At the PBE+D3(BJ) level, a sheet of SnSeS (P1, #1) (1 layer) (remark: doubtful) shows an effective mass of electrons of 0.35 m_0.